PBEsol on r2SCAN+rVV10 geometries predicts that a free-standing (001) film of 6 cation layers cut from polar orthorhombic (Pca21) HfO2 (polar axis c, 1×2 cell, with 2 × (OH⁻ added on the positive face and H⁺ added on the negative face), doped with 1 Ce for Hf per 52 Å² cell, dopants in the outermost cation layer at the polarization's positive face) (remark: the same calculation in r2SCAN+rVV10 missed its lab check; includes a lasting rearrangement of the host with the dopants in the middle) has a segregation energy from the film's middle (negative if favorable) of -0.751 eV per Ce.